DFT results

1. (110)-oriented Heusler Ni$_{2}$MnSn surface (space group Fm$\bar{3}$m), 6.3 Å film: DFT-PBE (remark: doubtful: it includes the strain energy of another functional's geometry) surface energy per unit area 1.38 J m⁻²
2. lautite (CuAsS), (100)-oriented surface, 22.5 Å film: r²SCAN+SOC (remark: doubtful: it includes the strain energy of another functional's geometry) surface energy per unit area 0.46 J m⁻²
3. CoCu2 (space group I4/mmm), (001) surface, 22.0 Å film: DFT-PBE (remark: doubtful: it includes the strain energy of another functional's geometry) surface energy per unit area 1.47 J m⁻²
4. Re2RuPtSi2 (space group Pmn21), (100) surface plane, 7.9 Å film: SevenNet-0 (machine-learned potential) surface energy per unit area 1.60 J m⁻²
5. (010)-oriented ordered Hf$_{0.5}$Zr$_{0.5}$O$_{2}$ surface (space group Pc), 10.1 Å film: DFT-PBEsol surface energy per unit area 1.88 J m⁻²
6. (11$\bar{2}$0)-oriented TiTaC$_{2}$ surface (space group R$\bar{3}$m), 9.3 Å film: PET-OMAD-S (machine-learned potential) surface energy per unit area 3.88 J m⁻²
7. (100)-oriented gamma-phosphorus(V) nitride surface, 3.9 Å film: LAK (remark: doubtful: it includes the strain energy of another functional's geometry) surface energy per unit area 2.89 J m⁻²
8. YSc2N3 (space group P-3m1), (10-10) surface, 8.5 Å film: DFT-PBE (remark: doubtful: it includes the strain energy of another functional's geometry) surface energy per unit area 3.00 J m⁻²